Calculated properties

| Compound | Case | Functional | Remark | ε_vert(-1→0) − E_VBM(a-InGa3Zn2O8) [eV] | Franck-Condon relaxation energy in charge state 0 after the vertical transition from -1 [eV] | Mass-weighted displacement ΔQ between charge states 0 and -1 [amu^½ Å] |
|---|---|---|---|---|---|---|
| interstitial H atom in the vicinity of the a-HfO2/a-InGa3Zn2O8 interface | 6.0 Å into the amorphous HfO2 from interface 2, bonded to 1 O at charge +1, bonded to 2 Hf at charge -1 | DFT-HSE06 | one site in one model; a metastable level; this method missed its lab check; includes rebonding | 0.22 | 1.51 | 13.3 |